Calculated properties

hafnium(IV) silicate (space group I41/amd, #141), complex formed by substitutional phosphorus on the silicon site and substitutional aluminum on the silicon site (P_Si–Al_Si), most stable configuration of each charge state / DFT-HSE06 (remark: the supercell may bias an open shell's anisotropy; not checked against measurements) / lowest principal value of the defect elastic dipole, q = +1, Fermi energy at the valence-band maximum (expansion positive) 1.5 eV / P_2 (principal elastic dipole components ordered P_1 ≤ P_2 ≤ P_3, positive = expansive), q = +1, E_F = E_VBM 6.0 eV / highest principal component of the elastic dipole tensor, P_max (charge state +1, Fermi level at the valence band maximum, positive for expansion of the host) 8.6 eV
Y2O3 (bulk) (space group Ia-3), etch reaction 1/2 Y2O3(s) + 3 Htfac(g) → Y(tfac)3(g) + 1.5 H2O(g) (tfac = trifluoroacetylacetonate) / rev-vdW-DF2//r2SCAN+rVV10 (remark: only r2SCAN+rVV10 has a lab check's verdict) / overall reaction energy per atom removed -0.38 eV
Si-O bond breaking by acid hydrolysis (H3O⁺, aqueous) in the SiF3-OSi(OH)3 cluster model of SiO2, 4 additional explicit H₂O, etchant at 1 mol L⁻¹, associative reaction path / ωB97M-V/SMD//B3LYP-D4 (remark: this method missed its lab check; probably too high, as the hydronium must stay beside the bond) / electronic energy of the adduct (third intermediate) referenced to the infinitely separated reactants -30.2 kJ mol⁻¹ / E_el(TS4, Si–O cleavage) − E_el(separated reactants) -24.5 kJ mol⁻¹ / relative electronic energy of the product complex (separated reactants set to zero) -29.1 kJ mol⁻¹
baddeleyite-type hafnium(IV) oxide, substitutional tellurium on the oxygen site (Te_O), charge +1, spin 1/2, on the O site with 3 Hf at a mean 2.08 Å, about C1 symmetry, nucleus: O with 3 Hf at 2.09 to 2.34 Å, 2.43 Å from the atom with the most spin / DD-PBE0 on HSE06 geometries (remark: this charge is never the stable one) / ¹⁷O isotropic hyperfine coupling constant -49.4 MHz / anisotropic part b of the ¹⁷O hyperfine interaction (A∥ = a_iso + 2b) -22.4 MHz / ¹⁷O quadrupole coupling constant 1.69 MHz / integrated spin magnetization in the atom's Voronoi volume 0.138 electrons
IrAl (space group Pm-3m, #221), chromium diffusing by the vacancy mechanism, substitutional on the Ir site, paired with V_Ir / RPBE on r2SCAN geometries (remark: not checked against measurements) / solute–vacancy binding energy (positive = attractive) -0.07 eV
clean (001)-oriented C54 TiSi2 surface, Cl atom (bonded to Ti of the surface; one of 3 alike) of reacted WCl6 (split into Cl3W (on Si and Ti) and 3 × Cl (on Ti)), θ = 0.64 nm⁻² / RPBE ΔSCF on r2SCAN+rVV10 geometries (remark: not checked against measurements; the thin slab distorts; the surface is metastable, as it has a lower form; other products may be lower) / Cl 2p3/2 BE shift (after adding the work function of the surface without adsorbates, reference: Cl attached to W in WCl6 vapor) -4.03 eV
amorphous InGaO_x (In/Ga = 1/2), O atom (bonded to 1 In and 2 Ga; 3.34 Å from the defect) at an O vacancy holding one H (charge +1; as H on metal; the missing O was bonded to 1 In and 3 Ga; nearest metals Ga at 1.9 Å, Ga at 1.9 Å, Ga at 2.4 Å, In at 2.7 Å and Ga at 3.2 Å) / LAK on r2SCAN geometries (remark: such values missed their lab check; a learned potential made the glass) / nuclear quadrupole coupling constant C_Q of ¹⁷O 4.59 MHz
Ru(tmm)(CO)3 adsorbed on Al-terminated RuAl(100) precovered with 1.9 tmm per nm², 1.61 nm² cell, tmm: trimethylenemethane / rev-vdW-DF2 / minimum bond length from adsorbed-species ruthenium to surface aluminum 2.65 Å / minimum bond length from adsorbed-species carbon to surface ruthenium 2.05 Å / minimum bond length from adsorbed-species oxygen to surface aluminum 1.85 Å